Computed values

HSEsol run on Mg4Cu2In [R-3m] finished: calculated VBM–CBM gap = 0.0 eV
DFT-r2SCAN run on zinc blende CdS finished: calculated VBM–CBM gap = 1.5 eV; vs experiment: band gap = 2.4 eV (sphalerite)
DFT-HSE06 run on HfTaF6 [Fm-3m], on the lattice of HfVF6 (remark: doubtful: a missing or small moment may come from starting with too little spin, or none) finished: calculated VBM–CBM gap = 0.0 eV
r2SCANh run on AgGaSeTe [I212121] finished: calculated VBM–CBM gap = 1.3 eV
DFT-HSE06 run on L12 FePt3 [Pm-3m], +3% uniaxial strain along [110], other dimensions held (remark: not the ground state) finished: calculated VBM–CBM gap = 0.0 eV
DFT-PBEsol run on In3AlSb2As2 [C2], at 2 GPa finished: calculated VBM–CBM gap = 0.3 eV
DFT-HSE06 run on Ge3STe5 [P3m1], on the lattice of Zr3STe5 finished: calculated VBM–CBM gap = 0.0 eV
PBEsol+DMFT run on Ru2PtAl3 [P2/m] finished: calculated VBM–CBM gap = 0.0 eV
BEEF-vdW run on AlGaS3 [Cc] finished: calculated VBM–CBM gap = 2.2 eV
DFT-HSE06 run on Al5As2Sb3 [I-4m2], -2% biaxial strain in the (001) plane finished: calculated VBM–CBM gap = 1.4 eV
rev-vdW-DF2 run on SbOBr [P4/nmm] finished: calculated VBM–CBM gap = 1.5 eV
HSE06+D3(BJ) run on Si3GeS8 [P1] finished: calculated VBM–CBM gap = 3.6 eV
DFT-HSE06 run on AuGaS2 [R-3m], on the lattice of AuAlS2 finished: calculated VBM–CBM gap = 1.4 eV
HSE12 run on La2PtAgZn4 [Amm2] finished: calculated VBM–CBM gap = 0.0 eV
HSE03 run on h-TiAl2, -2% biaxial strain in the (100) plane finished: calculated VBM–CBM gap = 0.0 eV
DFT-HSE06 run on Sn5S2Se3 [R-3m], on the lattice of Pb5S2Se3 finished: calculated VBM–CBM gap = 0.0 eV